According to PBE, Cu6MnO8 (space group R-3m) (on the lattice of Ni6MnO8) (remark: doubtful) has a magnetic moment of 0.18 μB per atom.

At the LDA (VWN) level, ordered CoSi0.5Ge0.5 (space group P4/mmm) (+1% uniaxial strain along [110]) shows a magnetic moment of 0.24 μB per atom.

At the PBEsol level, CdCuAl4O8 (space group F-43m) shows a magnetic moment of 0.07 μB per atom.

At the PBE level, V2Ag4GaSi (space group R-3m) (on the lattice of Mn2Ag4GaSi) shows a magnetic moment of 0.60 μB per atom.

At the PW91 level, Ru2FeNi (space group C2/m) (+1.2% biaxial strain in the (001) plane) shows a magnetic moment of 0.59 μB per atom.

According to PBE+D3(BJ), WMo2ReS8 (space group P3m1) (+3.6% biaxial strain in the (0001) plane, other dimensions held) has a magnetic moment of 0.04 μB per atom.

According to PBEsol, Pr2CuS4 (space group I4/mmm) (at 2 GPa) has a magnetic moment of 0.54 μB per atom.

According to PBE+U, KNiInF6 (space group Imma) has a magnetic moment of 0.00 μB per atom.